First-principles data

## trigonal MoInZnF6 (P312, trigonal), temperature: 300 K
r²SCAN+U results
lattice thermal conductivity: 0.94 W/(m K)
isotopically pure lattice thermal conductivity: 0.94 W/(m K)
lattice thermal conductivity in 100 nm grains: 0.89 W/(m K)
lattice thermal diffusivity: 0.44 mm²/s
isochoric heat capacity: 2.12 MJ/(m³ K)
heat capacity weighted anharmonic linewidth percent of frequency: 6.3

## FeRuTe4 (P2/m), at 600 K
r²SCAN results
lattice thermal conductivity: 8.9 W/(m K)
isotopically pure lattice thermal conductivity: 9.3 W/(m K)
lattice thermal conductivity in 100 nm grains: 6.0 W/(m K)
lattice thermal diffusivity: 4.8 mm²/s
isochoric heat capacity: 1.84 MJ/(m³ K)
heat capacity weighted anharmonic linewidth percent of frequency: 0.81

## rhombohedral AuSiP (R3m, rhombohedral), temperature: 600 K
r²SCAN results
lattice thermal conductivity (a): 9.1 W/(m K)
lattice thermal conductivity (b): 9.1 W/(m K)
lattice thermal conductivity (c): 11 W/(m K)

## hexagonal NbTaLi2O4 (P-6m2, hexagonal), temperature: 600 K
r²SCAN results
lattice thermal conductivity: 8.5 W/(m K)
isotopically pure lattice thermal conductivity: 8.5 W/(m K)
lattice thermal conductivity in 100 nm grains: 7.4 W/(m K)
lattice thermal diffusivity: 2.1 mm²/s
isochoric heat capacity: 4.04 MJ/(m³ K)
heat capacity weighted anharmonic linewidth percent of frequency: 4.9

## tetragonal holmium oxychloride (HoOCl) (P4/nmm, tetragonal), temperature: 600 K
r²SCAN results
lattice thermal conductivity (a): 3.5 W/(m K)
lattice thermal conductivity (b): 3.5 W/(m K)
lattice thermal conductivity (c): 0.74 W/(m K)

## triclinic CuRu2P4O14 (P-1, triclinic), temperature: 300 K
r²SCAN results
lattice thermal conductivity: 4.5 W/(m K)
isotopically pure lattice thermal conductivity: 4.6 W/(m K)
lattice thermal conductivity in 100 nm grains: 3.3 W/(m K)
lattice thermal diffusivity: 2.1 mm²/s
isochoric heat capacity: 2.21 MJ/(m³ K)
heat capacity weighted anharmonic linewidth percent of frequency: 1.9

## tetragonal AlAuSe2 (P4_2/m, tetragonal), temperature: 300 K
r²SCAN+rVV10 results
lattice thermal conductivity (a): 1.4 W/(m K)
lattice thermal conductivity (b): 1.4 W/(m K)
lattice thermal conductivity (c): 4.2 W/(m K)

## monoclinic tin(II) phosphite (SnHPO3) (Cc, monoclinic), temperature: 300 K
r²SCAN+rVV10 results
lattice thermal conductivity: 1.7 W/(m K)
isotopically pure lattice thermal conductivity: 1.7 W/(m K)
lattice thermal conductivity in 100 nm grains: 1.3 W/(m K)
lattice thermal diffusivity: 0.94 mm²/s
isochoric heat capacity: 1.84 MJ/(m³ K)
heat capacity weighted anharmonic linewidth percent of frequency: 3.5